Computed values

r2SCAN+U+rVV10 predicts that NaMnI4 [C2/m, monoclinic] has a net magnetization of 0.67 μ_B/atom.